Ni₂TiSc in P4/mmm; DFT-PBEsol; elastic constant C13 110.6 GPa; elastic constant C33 184.9 GPa; elastic constant C44 45.17 GPa; Poisson's ratio (Hill average) 0.356; longitudinal speed of sound in a polycrystal 5.656 km/s; transverse speed of sound in a polycrystal 2.676 km/s
Cu₄Pt₅Co in P4/mmm; DFT-PBEsol; elastic constant C13 197.8 GPa; elastic constant C33 264.9 GPa; elastic constant C44 109.9 GPa; largest spin moment on one atom 1.987 μB; Poisson's ratio (Hill average) 0.340; longitudinal speed of sound in a polycrystal 4.595 km/s